{"compound": "AlN in the flat-layer P6_3/mmc-type hexagonal structure (planarity imposed), 16.7% of cation sites occupied by In", "system": "in-plane cell vectors of the wurtzite phase's (0001) plane scaled by -1% biaxial strain, one special quasi-random Al40In8N48 cell", "method": "r2SCAN+rVV10", "Bader charge of Al (average) [e]": 2.52, "Bader charge of In (average) [e]": 1.63, "Bader charge of N (average) [e]": -2.37}
{"compound": "anion-substituted WZ Al0.75Sc0.25N ([As] = 4.17% of anions)", "system": "relaxed lattice parameters and positions (zero stress), one Al36Sc12N46As2 SQS, no configurational averaging", "method": "r2SCAN+rVV10", "Bader charge of Al (average) [e]": 2.49, "Bader charge of Sc (average) [e]": 1.88, "Bader charge of N (average) [e]": -2.34, "Bader charge of As (average) [e]": -2.11}
{"compound": "FE o-phase ZrO2 (Pca2_1) containing substitutional Al (12.5% of cations, filling adjacent bc cation planes in turn) and compensating O vacancies (3.12% of O sites)", "system": "fully relaxed Zr28Al4O62 supercell", "method": "r2SCAN+rVV10", "remark": "the polar phase is strongly distorted", "Bader charge of Al (average) [e]": 2.59, "Bader charge of Zr (average) [e]": 2.68, "Bader charge of O (average) [e]": -1.38}
{"compound": "Al0.75Sc0.25N in the flat-layer P6_3/mmc-type hexagonal structure (planarity imposed), 8.33% of cation sites occupied by B", "system": "relaxed lattice parameters and positions (zero stress), one Al32Sc12B4N48 SQS, no configurational averaging", "method": "r2SCAN+rVV10", "Bader charge of Al (average) [e]": 2.51, "Bader charge of B (average) [e]": 2.25, "Bader charge of Sc (average) [e]": 1.88, "Bader charge of N (average) [e]": -2.33}
{"compound": "sphalerite-structure AlN:(Zn,V) with 16.7 at.% Zn and 8.33 at.% V relative to all cations", "system": "relaxed lattice parameters and positions (zero stress), one Al36Zn8V4N48 SQS, no configurational averaging", "method": "r2SCAN+rVV10", "Bader charge of Al (average) [e]": 2.49, "Bader charge of V (average) [e]": 1.98, "Bader charge of Zn (average) [e]": 1.08, "Bader charge of N (average) [e]": -2.21}
{"compound": "h-AlN (layers fixed flat) with 25% Y on the cation sublattice in fully substituted c-axis columns", "system": "fully relaxed Al36Y12N48 supercell", "method": "r2SCAN+rVV10", "Bader charge of Al (average) [e]": 2.49, "Bader charge of Y (average) [e]": 1.97, "Bader charge of N (average) [e]": -2.36}
{"compound": "cubic zinc-blende Al0.83Sc0.17N with 12.5% of the cations substituted by La", "system": "relaxed lattice parameters and positions (zero stress), one Al34Sc8La6N48 SQS, no configurational averaging", "method": "r2SCAN+rVV10", "Bader charge of Al (average) [e]": 2.48, "Bader charge of Sc (average) [e]": 1.86, "Bader charge of La (average) [e]": 1.78, "Bader charge of N (average) [e]": -2.29}
{"compound": "rock salt-type AlN:Zn,Zr (25% Zn, 25% Zr, relative to all cations)", "system": "relaxed lattice parameters and positions (zero stress), one Al24Zn12Zr12N48 SQS, no configurational averaging", "method": "r2SCAN+rVV10", "Bader charge of Al (average) [e]": 2.52, "Bader charge of Zr (average) [e]": 2.36, "Bader charge of Zn (average) [e]": 1.16, "Bader charge of N (average) [e]": -2.14}
{"compound": "zinc-blende Al0.67Sc0.33N doped with 6.25% Zn on the cation sublattice and compensated by 2.08% vacancies on the N sublattice", "system": "relaxed lattice parameters and positions (zero stress), one Al29Sc16Zn3N47 SQS, no configurational averaging", "method": "r2SCAN+rVV10", "Bader charge of Al (average) [e]": 2.48, "Bader charge of Sc (average) [e]": 1.85, "Bader charge of Zn (average) [e]": 0.92, "Bader charge of N (average) [e]": -2.22}
{"compound": "P42/nmc-phase Hf0.5Zr0.5O2 whose cation sites are 6.25% Al and whose O sites are 1.56% vacant, the vacancies compensating the dopant", "system": "Hf15Zr15Al2O63 SQS supercell, one configuration, matched to the polar phase's (001) plane at -3% biaxial strain, own lowest-energy orientation", "method": "r2SCAN+rVV10", "remark": "the tetragonal cell is distorted, and is tetragonal only on average", "Bader charge of Al (average) [e]": 2.59, "Bader charge of Hf (average) [e]": 2.72, "Bader charge of Zr (average) [e]": 2.69, "Bader charge of O (average) [e]": -1.37}
{"compound": "sphalerite-structure AlN:(Ca,Zr) with 8.33 at.% Ca and 8.33 at.% Zr relative to all cations", "system": "relaxed lattice parameters and positions (zero stress), one Al40Ca4Zr4N48 SQS, no configurational averaging", "method": "r2SCAN+rVV10", "Bader charge of Al (average) [e]": 2.48, "Bader charge of Zr (average) [e]": 2.26, "Bader charge of Ca (average) [e]": 1.43, "Bader charge of N (average) [e]": -2.38}
{"compound": "gallium-doped wurtzite Al0.83Sc0.17N (8.33% of cation sites)", "system": "relaxed lattice parameters and positions (zero stress), one Al36Sc8Ga4N48 SQS, no configurational averaging", "method": "r2SCAN+rVV10", "Bader charge of Al (average) [e]": 2.50, "Bader charge of Ga (average) [e]": 1.64, "Bader charge of Sc (average) [e]": 1.89, "Bader charge of N (average) [e]": -2.32}
{"compound": "Zn/Zr co-substituted wurtzite Al0.75Sc0.25N with cation-site fractions of 2.08% Zn and 2.08% Zr", "system": "relaxed lattice parameters and positions (zero stress), one Al34Sc12ZrZnN48 SQS, no configurational averaging", "method": "r2SCAN+rVV10", "Bader charge of Al (average) [e]": 2.49, "Bader charge of Sc (average) [e]": 1.89, "Bader charge of Zn (average) [e]": 1.08, "Bader charge of Zr (average) [e]": 2.32, "Bader charge of N (average) [e]": -2.31}
{"compound": "boron-doped wurtzite AlN (20.8% of cation sites)", "system": "relaxed lattice parameters and positions (zero stress), one Al38B10N48 SQS, no configurational averaging", "method": "r2SCAN+rVV10", "Bader charge of Al (average) [e]": 2.50, "Bader charge of B (average) [e]": 2.19, "Bader charge of N (average) [e]": -2.44}
{"compound": "boron-doped wurtzite Al0.67Sc0.33N (16.7% of cation sites)", "system": "(0001) growth plane, +1% biaxial strain, disorder represented by a single quasi-random Al24Sc16B8N48 supercell", "method": "r2SCAN+rVV10", "Bader charge of Al (average) [e]": 2.49, "Bader charge of Sc (average) [e]": 1.90, "Bader charge of B (average) [e]": 2.25, "Bader charge of N (average) [e]": -2.25}
{"compound": "ZrO2 in the polar orthorhombic Pca2_1 structure with Al replacing 3.12% and Gd replacing 3.12% of the cations, charge-balanced by vacancies on 1.56% of the O sites", "system": "relaxed lattice parameters and positions (zero stress), one Zr30AlGdO63 SQS, no configurational averaging", "method": "r2SCAN+rVV10", "Bader charge of Al (average) [e]": 2.57, "Bader charge of Zr (average) [e]": 2.69, "Bader charge of Gd (average) [e]": 2.21, "Bader charge of O (average) [e]": -1.36}
{"compound": "layered hexagonal (held flat) Al0.67Sc0.33N with Gd on 4.17% of the cation sites", "system": "stress-free, one quasi-random Al30Sc16Gd2N48 cell", "method": "r2SCAN+rVV10", "Bader charge of Al (average) [e]": 2.50, "Bader charge of Sc (average) [e]": 1.88, "Bader charge of Gd (average) [e]": 1.84, "Bader charge of N (average) [e]": -2.27}
{"compound": "layered hexagonal (held flat) Al0.75Sc0.25N with compensating vacancies on 4.17% of the cation sites and compensating vacancies on 4.17% of the N sites", "system": "stress-free, one quasi-random Al34Sc12N46 cell", "method": "r2SCAN+rVV10", "Bader charge of Al (average) [e]": 2.51, "Bader charge of Sc (average) [e]": 1.87, "Bader charge of N (average) [e]": -2.34}
{"compound": "monoclinic (P21/c) Hf0.5Zr0.5O2 with Al on 6.25% of the cation sites, Ce on 3.12% of the cation sites and compensating vacancies on 1.56% of the O sites", "system": "stress-free, one quasi-random Zr15Hf14Al2CeO63 cell", "method": "r2SCAN+rVV10", "Bader charge of Al (average) [e]": 2.59, "Bader charge of Hf (average) [e]": 2.72, "Bader charge of Zr (average) [e]": 2.68, "Bader charge of Ce (average) [e]": 2.40, "Bader charge of O (average) [e]": -1.36}
{"compound": "zinc blende Al0.75Sc0.25N with Si on 18.8% of the cation sites and compensating vacancies on 6.25% of the cation sites", "system": "stress-free, one quasi-random Al24Sc12Si9N48 cell", "method": "r2SCAN+rVV10", "Bader charge of Al (average) [e]": 2.49, "Bader charge of Sc (average) [e]": 1.89, "Bader charge of Si (average) [e]": 3.13, "Bader charge of N (average) [e]": -2.30}
{"compound": "rs-AlN with 66.7 cation% Ga", "system": "relaxed lattice parameters and positions (zero stress), one Ga32Al16N48 SQS, no configurational averaging", "method": "r2SCAN+rVV10", "Bader charge of Al (average) [e]": 2.53, "Bader charge of Ga (average) [e]": 1.78, "Bader charge of N (average) [e]": -2.03}
{"compound": "B/Gd co-substituted wurtzite AlN with cation-site fractions of 12.5% B and 12.5% Gd", "system": "relaxed lattice parameters and positions (zero stress), one Al36B6Gd6N48 SQS, no configurational averaging", "method": "r2SCAN+rVV10", "Bader charge of Al (average) [e]": 2.49, "Bader charge of Gd (average) [e]": 1.88, "Bader charge of B (average) [e]": 2.24, "Bader charge of N (average) [e]": -2.38}
{"compound": "Mg/Ta co-substituted wurtzite AlN with cation-site fractions of 25% Mg and 12.5% Ta", "system": "(0001) growth plane, -1% biaxial strain, disorder represented by a single quasi-random Al30Mg12Ta6N48 supercell", "method": "r2SCAN+rVV10", "Bader charge of Al (average) [e]": 2.49, "Bader charge of Ta (average) [e]": 2.50, "Bader charge of Mg (average) [e]": 1.69, "Bader charge of N (average) [e]": -2.30}
{"compound": "rock salt Al0.75Sc0.25N with La on 8.33% of the cation sites", "system": "stress-free, one quasi-random Al32Sc12La4N48 cell", "method": "r2SCAN+rVV10", "Bader charge of Al (average) [e]": 2.50, "Bader charge of Sc (average) [e]": 1.89, "Bader charge of La (average) [e]": 1.78, "Bader charge of N (average) [e]": -2.29}
{"compound": "lutetium-doped wurtzite AlN (8.33% of cation sites)", "system": "(0001) growth plane, +3% biaxial strain, disorder represented by a single quasi-random Al44Lu4N48 supercell", "method": "r2SCAN+rVV10", "Bader charge of Al (average) [e]": 2.49, "Bader charge of Lu (average) [e]": 1.96, "Bader charge of N (average) [e]": -2.45}
{"compound": "tetragonal (P42/nmc) HfO2 with Al on 3.12% of the cation sites, Sc on 3.12% of the cation sites and compensating vacancies on 1.56% of the O sites", "system": "stress-free, one quasi-random Hf30AlScO63 cell", "method": "r2SCAN+rVV10", "remark": "the tetragonal cell is distorted, and is tetragonal only on average", "Bader charge of Al (average) [e]": 2.57, "Bader charge of Hf (average) [e]": 2.73, "Bader charge of Sc (average) [e]": 2.13, "Bader charge of O (average) [e]": -1.38}
{"compound": "rs-AlN with 4.17 cation% Yb", "system": "relaxed lattice parameters and positions (zero stress), one Al46Yb2N48 SQS, no configurational averaging", "method": "r2SCAN+rVV10", "Bader charge of Al (average) [e]": 2.54, "Bader charge of Yb (average) [e]": 1.91, "Bader charge of N (average) [e]": -2.51}
{"compound": "tetragonal (P42/nmc) ZrO2 doped with Al on 6.25% of the cation sites, with compensating vacancies on 1.56% and uncompensated vacancies on 1.56% of the O sites", "system": "relaxed lattice parameters and positions (zero stress), one Zr30Al2O62 SQS, no configurational averaging", "method": "r2SCAN+rVV10", "Bader charge of Al (average) [e]": 2.58, "Bader charge of Zr (average) [e]": 2.65, "Bader charge of O (average) [e]": -1.37}
{"compound": "rock salt AlN with Zn on 12.5% of the cation sites and Hf on 12.5% of the cation sites", "system": "stress-free, one quasi-random Al36Zn6Hf6N48 cell", "method": "r2SCAN+rVV10", "Bader charge of Al (average) [e]": 2.53, "Bader charge of Hf (average) [e]": 2.41, "Bader charge of Zn (average) [e]": 1.19, "Bader charge of N (average) [e]": -2.35}
{"compound": "polar orthorhombic (Pca21) ZrO2 with Al on 6.25% of the cation sites and compensating vacancies on 1.56% of the O sites", "system": "relaxed lattice parameters and positions (zero stress), one Zr30Al2O63 SQS, no configurational averaging", "method": "r2SCAN+rVV10", "Bader charge of Al (average) [e]": 2.59, "Bader charge of Zr (average) [e]": 2.69, "Bader charge of O (average) [e]": -1.36}
{"compound": "wurtzite Al0.67Sc0.33N with La on 8.33% of the cation sites", "system": "(0001) film at +1% biaxial strain, one quasi-random Al28Sc16La4N48 cell", "method": "r2SCAN+rVV10", "Bader charge of Al (average) [e]": 2.48, "Bader charge of Sc (average) [e]": 1.88, "Bader charge of La (average) [e]": 1.80, "Bader charge of N (average) [e]": -2.23}
{"compound": "wurtzite Al0.75Sc0.25N with Gd on 16.7% of the cation sites", "system": "stress-free, one quasi-random Al28Sc12Gd8N48 cell", "method": "r2SCAN+rVV10", "Bader charge of Al (average) [e]": 2.48, "Bader charge of Gd (average) [e]": 1.86, "Bader charge of Sc (average) [e]": 1.88, "Bader charge of N (average) [e]": -2.23}